{"formula": "Al2GaBAs4", "sg": "Pmm2, #25", "case": "neutral As antisite on the Al site (As(Al)), 64-atom cell", "xc": "B3PW91", "remark": "doubtful", "calculated maximum bandgap in the neighbourhood of the Fermi energy [eV]": 0.822, "calculated ε(lowest unoccupied) − ε(highest occupied) [eV]": 0.822}
{"formula": "La3RhZn3Ge2", "sg": "P-62m", "xc": "r²SCAN", "volumetric mass density [g/cc]": 7.259, "mean nearest-neighbour (NN) spacing [Å]": 2.782, "lattice parameter a [Å]": 7.058, "unit-cell parameter c [Å]": 4.565, "average distance from Ge to its 9 nearest neighbors [Å]": 3.036}
{"formula": "LuYO3", "sg": "R3c, #161", "case": "(11-20) face, 8.5 Å film", "xc": "WC", "valence band maximum below the vacuum level [eV]": 5.44}
{"formula": "FeMoTa2", "sg": "Fm-3m, #225", "case": "(110) face, 8.8 Å film", "xc": "MGGAC", "workfunction [eV]": 4.80}
{"formula": "In4MgSr5", "sg": "P4/mmm, #123", "case": "(110) face, 11.4 Å film", "xc": "r²SCAN", "mean nearest-neighbour (NN) spacing [Å]": 3.440, "extent of the slab's atomic coordinates along the surface normal [Å]": 9.184, "closest atom–atom distance [Å]": 3.395}
{"formula": "Bi2Si2O7", "sg": "C2/m, #12", "case": "(110) face, 16.7 Å film", "xc": "r²SCAN", "valence band maximum below the vacuum level [eV]": 6.40}
{"formula": "NiCuSrP2", "sg": "I-4m2, #119", "case": "(100) face, 6.0 Å film", "xc": "r²SCAN", "mean nearest-neighbour (NN) spacing [Å]": 2.430, "extent of the slab's atomic coordinates along the surface normal [Å]": 4.227, "closest atom–atom distance [Å]": 2.214}
{"formula": "Ga4CuIr2Sr", "sg": "R-3m, #166", "xc": "HSE", "density of states within about 0.2 eV of the Fermi energy [states/eV per atom]": 0.391}